Calculations on CO2 in Pa-3 with optB88-vdW yield a calculated energy gap of 6.75 eV.
With r2SCAN, we obtain for Ca<sub>3</sub>Ga<sub>4</sub>Si<sub>2</sub> in C2/m (-2% uniaxial strain along [100]) a calculated energy gap of 0.00 eV.